First-principles data

Compound, Space group, Functional, Result
GdOs2B2, Fddd, r2SCAN, states at the Fermi level per eV per atom of its element (Gd 5d) 0.17; states at the Fermi level per eV per atom of its element (Gd 4f) 0.022; states at the Fermi level per eV per atom of its element (Os 5d) 0.48; states at the Fermi level per eV per atom of its element (B 2p) 0.085
tetragonal CsW2O6 (cesium tungsten oxide), No. 141, r²SCAN+U, states at the Fermi level per eV per atom of its element (W 5d) 0.16; states at the Fermi level per eV per atom of its element (O 2p) 0.035
orthorhombic intermetallic Zr3RhCu2, No. 65, r2SCAN, states at the Fermi level per eV per atom of its element (Zr 4d) 1.32; states at the Fermi level per eV per atom of its element (Rh 4d) 0.33; states at the Fermi level per eV per atom of its element (Cu 3d) 0.24
rhombohedral BaSrPtGe (barium strontium platinum germanide), No. 160, r²SCAN+rVV10, states at the Fermi level per eV per atom of its element (Ba 5d) 0.42; states at the Fermi level per eV per atom of its element (Sr 4d) 0.37; states at the Fermi level per eV per atom of its element (Pt 5d) 0.20; states at the Fermi level per eV per atom of its element (Ge 4s) 0.029; states at the Fermi level per eV per atom of its element (Ge 4p) 0.48
triclinic intermetallic AgIn6Sn, No. 2, r2SCAN, states at the Fermi level per eV per atom of its element (Ag 4d) 0.049; states at the Fermi level per eV per atom of its element (In 5s) 0.10; states at the Fermi level per eV per atom of its element (In 5p) 0.35; states at the Fermi level per eV per atom of its element (Sn 5s) 0.064; states at the Fermi level per eV per atom of its element (Sn 5p) 0.35
orthorhombic intermetallic CaIrGa4, No. 63, r2SCAN, states at the Fermi level per eV per atom of its element (Ca 3d) 0.30; states at the Fermi level per eV per atom of its element (Ir 5d) 0.39; states at the Fermi level per eV per atom of its element (Ga 4s) 0.047; states at the Fermi level per eV per atom of its element (Ga 4p) 0.29
Hf6Zn6O, Fd-3m, r2SCAN, states at the Fermi level per eV per atom of its element (Hf 5d) 1.41; states at the Fermi level per eV per atom of its element (Zn 3d) 0.029; states at the Fermi level per eV per atom of its element (O 2p) 0.026
monoclinic intermetallic SrAu11Sn, No. 12, r2SCAN, states at the Fermi level per eV per atom of its element (Sr 4d) 0.28; states at the Fermi level per eV per atom of its element (Au 5d) 0.073; states at the Fermi level per eV per atom of its element (Sn 5s) 0.084; states at the Fermi level per eV per atom of its element (Sn 5p) 0.44
trigonal CaBiOsO6 (calcium bismuth osmium oxide), No. 163, r2SCAN, states at the Fermi level per eV per atom of its element (Ca 3d) 0.054; states at the Fermi level per eV per atom of its element (Bi 6s) 0.008; states at the Fermi level per eV per atom of its element (Bi 6p) 0.10; states at the Fermi level per eV per atom of its element (Os 5d) 1.59; states at the Fermi level per eV per atom of its element (O 2p) 0.25
orthorhombic Y3AgN (yttrium silver nitride), No. 74, r2SCAN, states at the Fermi level per eV per atom of its element (Y 4d) 1.02; states at the Fermi level per eV per atom of its element (Ag 4d) 0.062; states at the Fermi level per eV per atom of its element (N 2p) 0.049
rhombohedral intermetallic LaMgAg4In2, No. 166, r2SCAN, states at the Fermi level per eV per atom of its element (La 5d) 1.30; states at the Fermi level per eV per atom of its element (La 4f) 0.089; states at the Fermi level per eV per atom of its element (Ag 4d) 0.061; states at the Fermi level per eV per atom of its element (In 5s) 0.039; states at the Fermi level per eV per atom of its element (In 5p) 0.71
orthorhombic intermetallic YCu6Zn6, No. 71, r2SCAN, states at the Fermi level per eV per atom of its element (Y 4d) 1.42; states at the Fermi level per eV per atom of its element (Cu 3d) 0.10; states at the Fermi level per eV per atom of its element (Zn 3d) 0.008